According to r²SCAN, an O atom (bonded to 2 In and 1 Ga; 2.54 Å from the defect) at an O vacancy holding two H (charge 0; as two H on metals; the missing O was bonded to 2 In and 2 Ga; nearest metals Ga at 2.0 Å, Ga at 2.0 Å, In at 2.6 Å, In at 2.6 Å and Ga at 3.5 Å) in In-Ga-O in the amorphous phase (In:Ga at. ratio 2:1) (remark: such values missed their lab check; a learned potential made the glass) has a C_Q(¹⁷O) of 4.79 MHz and an asymmetry parameter of the nuclear quadrupole interaction of 0.47. According to HSE06 on r2SCAN geometries, an O atom (bonded to 3 In and 1 Zn; 2.95 Å from the defect) at an O vacancy (charge +2; the missing O was bonded to 1 In and 2 Ga; nearest metals Ga at 1.7 Å, In at 2.4 Å, Ga at 2.9 Å, Ga at 3.0 Å and In at 3.4 Å) in amorphous mixed oxide of indium, gallium and zinc in the atomic proportions 3:2:1 (remark: such values missed their lab check; a learned potential made the glass; includes a lasting rearrangement of the glass) has a C_Q(¹⁷O) of -2.08 MHz.